| Formula | Symmetry | Case | Method | On-site force constant (stiffest axis, with all other atoms held) [eV/Å²] | On-site force constant (middle axis, with all other atoms held) [eV/Å²] | On-site force constant (softest axis, with all other atoms held) [eV/Å²] |
|---|---|---|---|---|---|---|
| cubic scandium sesquioxide | Ia3̄ | aluminum incorporated on the scandium sublattice neighboring nitrogen incorporated on the oxygen sublattice (Al_{Sc}–N_{O}), charge +4, C1 symmetry, atom: the defect's Al, with 3 O, 1 N and 2 Sc as neighbours | r²SCAN | 38.8 | 31.4 | 19.4 |